When aqueous [Co(H3SiO4)2(H2O)4]⁺ (octahedral, singlet, ligand bound by 2 O, protonated at O ×6; ligand, in any protonation state: silicate) is calculated with B3LYP-D4/C-PCM with no outer waters, the length of the shortest bond between Co and the ligand's O is 1.864 Å, the longest cobalt–oxygen bond length to the ligand is 1.871 Å, the shortest cobalt–water bond length is 1.931 Å and the length of the longest cobalt–water bond is 1.961 Å.